First-principles data

AgAl (#107), neutral V_Ag defect (site 4 of 4), supercell size: 24 atoms, chemical potential limit: Al-rich
functional: mBEEF
remark: doubtful: it includes the strain energy of another functional's geometry
E_form: 0.5 eV

Ta8Nb (#139), neutral O_i defect, supercell size: 27 atoms, chemical potential limit: Nb-rich
functional: r2SCAN meta-GGA
E_form: -4.2 eV

MgV4O8 (#6), neutral v_O defect (site 5 of 8), 26-atom simulation cell, with respect to the elemental phases
functional: r2SCAN meta-GGA
E_form: 5.5 eV

Hf5IrNi2 (#69), neutral Ir_Ni defect, 32-atom simulation cell, with respect to the elemental phases
functional: r2SCAN meta-GGA
E_form: -1.1 eV

CaYPd6 (P-6m2), neutral Pd vacancy (site 2 of 2), 24-atom cell, from the pure elements
functional: SCAN+rVV10
remark: doubtful: it includes the strain energy of another functional's geometry
E_form: 1.2 eV

α-NbO2 (I41/a), neutral O vacancy (site 4 of 4), 48-atom cell, Nb-rich
functional: r2SCAN meta-GGA
E_form: 1.9 eV

TaPO5 (#129), neutral V_P defect, 28-atom simulation cell, with respect to the elemental phases
functional: DFT (PBEsol)
E_form: 16.0 eV

G-phase Ti6Co7Al16, neutral Co_Ti defect, 29-atom simulation cell, with respect to the elemental phases
functional: DFT (PBEsol)
E_form: 0.3 eV

HfNi11P (#12), neutral V_Ni defect (next to 1 Hf, 12 Ni and 1 P), 26-atom simulation cell, with respect to the elemental phases
functional: MACE-MPA-0 (machine-learned potential)
E_form: 1.1 eV

Rh6CuAl5 (#12), neutral Cu_Rh defect (next to 6 Al and 2 Cu), 36-atom simulation cell, with respect to the elemental phases
functional: MACE-MPA-0 (machine-learned potential)
E_form: 1.3 eV

LaY3Ni8 (#8), neutral V_Ni defect (site 1 of 4), 36-atom simulation cell, with respect to the elemental phases
functional: PET-OMat-S (machine-learned potential)
E_form: 1.5 eV

BaRu2BP (#107), neutral Ru_P defect, 25-atom simulation cell, with respect to the elemental phases
functional: N12
remark: doubtful: it includes the strain energy of another functional's geometry
E_form: 5.6 eV

Mg4RhPd2Ag (#166), neutral V_Pd defect, 32-atom simulation cell, with respect to the elemental phases
functional: r2SCAN meta-GGA
E_form: 1.7 eV

SrHOI (#186), neutral O_i defect, 32-atom simulation cell, with respect to the elemental phases
functional: vdW-DF-C09
remark: doubtful: it includes the strain energy of another functional's geometry
E_form: 0.0 eV

RaPdO2 (Cmcm), neutral Pd vacancy, 32-atom cell, from the pure elements
functional: optPBE-vdW
E_form: 0.8 eV

Ag2CuAl9 (#147), neutral Ag_i defect, 36-atom simulation cell, with respect to the elemental phases
functional: r2SCAN meta-GGA
E_form: 0.9 eV